First-principles data

* clean Mo(110) surface versus an a-SiO$_{2}$ surface with 4.1 OH groups per nm², initial uptake of MoO2Cl2 after the inhibitor benzotriazole (100 Pa; a layer with a one-molecule gap in each cell wherever it stays), precursor at 10 Pa: transition-state theory on optB88-vdW//r2SCAN+rVV10 (no better than guessing on published processes) (remark: r2SCAN+rVV10 missed its lab check on sticking probabilities; first steps on ideal surfaces, not a film's selectivity; one patch of a glass that a learned potential made; the slab has a lower form; this approach missed its lab check on selectivity; uptake on Mo(110) may be too high; uptake on SiO2 may be too low) log10 of the relative uptake rate on Mo(110) versus SiO$_{2}$ at 250 °C 6.0, log10 of the relative uptake rate on Mo(110) versus SiO$_{2}$ at 400 °C 5.6